Simulation summary

r²SCAN run on Cs₂BaF₄ (space group I4/mmm) (remark: doubtful) finished: harmonic mean of the directional hole effective masses = 4.643 m_0
MACE-MPA-0 (machine-learned potential) run on ordered NbV₃Si₀.₅Ge₁.₅ (space group C2) finished: average volume per atom = 14.7 Å³/atom
r²SCAN run on Pt₁₀CdIn (space group Cmmm), +0.8% (001) biaxial strain finished: a = 4.047 Å, b-axis lattice constant = 12.14 Å, lattice parameter c = 7.797 Å, crystallographic density Dx = 18.88 g/cm^3, average nearest-neighbor distance = 2.789 Å, shortest In–neighbor distance in the first coordination shell = 2.806 Å
GGA-PBEsol run on ordered Hg₀.₆Zn₀.₄S (space group R3m), +2% (112̄0) biaxial strain finished: strain energy per atom = 5.802 meV per atom, average of the two in-plane principal stresses (tension taken as positive) = 2.097 GPa